With r²SCAN (CP2K, on a learned potential's structure), we obtain for the Mo Σ3(110) twist GB containing a monovacancy on the small-volume site a specific grain boundary resistance of 1.068 fΩ m².
With r²SCAN (our DFT code, on a learned potential's structure), we obtain for a Σ3 (112) twin boundary in copper a specific grain boundary resistance of 0.1044 fΩ m².
With LDA (SIESTA, on a learned potential's structure, single-ζ), we obtain for the Ru (11-22) GB with V_Ru (tight site) a specific grain boundary resistance of 0.6921 fΩ m².
With r²SCAN (CP2K, on a learned potential's structure), we obtain for a Σ5(210) GB in Cu with interstitial C at site 1 a specific grain boundary resistance of 0.6278 fΩ m².